[GGA-PBEsol] Σ3 (112)[1-10] symmetric tilt CSL boundary in CsCl-type RhAl with Al substituted by Cl, Γ = 1/0.87 atoms/nm² (remark: not checked against measurements): energy change on moving the solute from a substitutional site in bulk RhAl to the most stable segregation site = -0.65 eV